| compound | symmetry | system | method | mean binding energy of nitrogen atoms in the host's interstices [eV] | volumetric strain ΔV/V0 due to filling with N [%] | decomposition energy after filling with nitrogen (negative if stable) [meV per atom] | magnitude of ΔV per incorporated N atom [Å³] |
|---|---|---|---|---|---|---|---|
| monoclinic Mn2FeRhSi | P21 | element: N | DFT (r2SCAN) | 1.01 | 2.3 | 122 | 3.1 |